Computed values

With SevenNet-0 (machine-learned potential), we obtain for As substituting for Pt in PtCu3 (space group Pm-3m) (1 in 8) a substitution energy of 1.00 eV.
Calculations on an antimony-for-tellurium substitution (next to 4 Zn) in Mg2Zn4Se3Te3 (space group Cm) (substituted fraction x = 1/9) with DFT-r2SCAN (remark: doubtful) yield a substitution energy of 1.72 eV.
With DFT-PBEsol, we obtain for a beryllium-for-iron substitution in rhombohedral BiFeO3 (space group R3c) (substituted fraction x = 1/8) a substitution energy of -1.62 eV.
Calculations on a tin-for-indium substitution in Hf6In2S (space group Fm-3m) (substituted fraction x = 1/8) with DFT-r2SCAN (remark: doubtful) yield a substitution energy of 0.09 eV.
Calculations on Hf substituting for Cu in B2 PdCu (space group Pm-3m) (1 in 16) with PET-MAD-S 1.6 (machine-learned potential) yield a substitution energy of -2.44 eV.
With optB88-vdW, we obtain for a cesium-for-potassium substitution in KNaCd2Sb2 (space group P-3m1) (substituted fraction x = 1/4) (remark: doubtful: it includes the strain energy of another functional's geometry) a substitution energy of -0.08 eV.
Calculations on a hafnium-for-yttrium substitution (14-fold site) in Y3ZrRh4 (space group P4/mmm) (substituted fraction x = 1/12) with r²SCAN+rVV10+SOC yield a substitution energy of 0.09 eV.
With DFT-PBEsol, we obtain for Sb substituting for As (site 6 of 8) in InAl3B4As8 (space group Cm) (1 in 24) (remark: doubtful: it relaxed to a cell whose proportions differ from the given one's by over 8%) a substitution energy of 0.14 eV.
With MACE-MPA-0 (machine-learned potential), we obtain for Cd substituting for Ag (12-fold site) in Ag3Cu4 (space group I4/mmm) (1 in 15) a substitution energy of -0.20 eV.
Calculations on Ge substituting for As (site 6 of 6) in Al7PAs6 (space group Cm) (1 in 18) with DFT-r2SCAN yield a substitution energy of 2.29 eV.
Calculations on a nickel-for-iridium substitution in IrCoPt (space group I4mm) (substituted fraction x = 1/18) with SOGGA (remark: doubtful: it includes the strain energy of another functional's geometry) yield a substitution energy of -0.13 eV.
With PET-OMAD-S (machine-learned potential), we obtain for a cadmium-for-zinc substitution in La4Pt3Zn (space group Pmm2) (substituted fraction x = 1/4) a substitution energy of 0.25 eV.
Calculations on a silver-for-lead substitution (site 5 of 6) in Pb6S2Se3Te (space group Pm) (substituted fraction x = 1/12) with DFT-HSE06 (remark: doubtful: it includes the strain energy of another functional's geometry) yield a substitution energy of 1.68 eV.
Calculations on a palladium-for-platinum substitution in BaSrPt (space group F-43m) (substituted fraction x = 1/8) with DFT-r2SCAN yield a substitution energy of 0.82 eV.
Calculations on a gold-for-nickel substitution in Cr3Ni (space group Pm-3n) (substituted fraction x = 1/8) with optB88-vdW (remark: doubtful: it includes the strain energy of another functional's geometry) yield a substitution energy of 1.11 eV.
With MACE-MPA-0 (machine-learned potential), we obtain for a scandium-for-titanium substitution in TiAg4 (space group C2/m) (substituted fraction x = 1/6) a substitution energy of -1.27 eV.
Calculations on a gallium-for-zinc substitution in RbZnInAs2 (space group C2/m) (substituted fraction x = 1/6) with DFT-HSE06 (remark: doubtful) yield a substitution energy of 0.64 eV.
With DFT-HSE06, we obtain for a manganese-for-scandium substitution in AlB2-type ScB2 (substituted fraction x = 1/8) (remark: doubtful: it includes the strain energy of another functional's geometry) a substitution energy of 2.21 eV.
With PET-OMat-S (machine-learned potential), we obtain for Sb substituting for Se in CaSeO3 (space group P21/c) (1 in 8) a substitution energy of 0.25 eV.
With DFT-PBEsol, we obtain for a strontium-for-lead substitution (site 3 of 3) in Pb3HfZr2O9 (space group P3m1) (substituted fraction x = 1/9) a substitution energy of -4.03 eV.
With DFT-PBEsol, we obtain for Li substituting for Ga in ZrAuGa2 (space group P4/mmm) (1 in 16) (remark: doubtful) a substitution energy of 0.28 eV.
Calculations on a europium-for-lanthanum substitution in delafossite LaCuO2 (substituted fraction x = 1/8) with DFT-PBEsol yield a substitution energy of 1.21 eV.
Calculations on a silicon-for-nitrogen substitution (site 2 of 4) in In3N2P (space group P1) (substituted fraction x = 1/16) with optPBE-vdW (remark: doubtful) yield a substitution energy of 1.36 eV.
With rVV10, we obtain for Sr substituting for Nb (site 1 of 3) in NbSe2 (space group P-6m2) (1 in 12) a substitution energy of 0.24 eV.